First-principles data

Formula	System	Functional	Remark	ΔE$_{uptake}$ of the ligand [eV]
fluorinated m-HfO$_{2}$($\bar{1}$11) with 18.3 F/nm²	reaction Hf* + F* + HCl(g) → HfCl* + HF(g) at a top Hf atom (originally bonded to already come out onto the surface, 6.3 Å from its site, and has 6 F), in a rebuilt form of the surface, 1.31 nm² cell	HSE06-D3(BJ)//r²SCAN+rVV10	not checked against measurements; the surface has many rebuilt forms, and lower ones may exist; the surface is metastable, as it has a lower form	0.13